First-principles data

* a-InGaZnO4 (6.9 OH/nm²), reaction O-[C3H9Si]* + HfCl4 → O-HfCl3* + [C3H9Si]Cl at a full inhibitor layer of (dimethylamino)trimethylsilane (bound by SiMe3(NMe2) + H* → SiC3H9* + C2H7N; 3.4 per nm²), simulation cell cross-section 1.16 nm²: ωB97M-V//r2SCAN+rVV10 (remark: not checked against measurements; one patch of a glass that a learned potential made; the slab has a lower form) apparent barrier (transition state vs. separated reactants) 1.32 eV, activation barrier relative to the adsorbed state 1.75 eV, adsorbed-product state energy with respect to the isolated reactants 1.26 eV, ΔE_rxn (separated reactants → separated products) -0.02 eV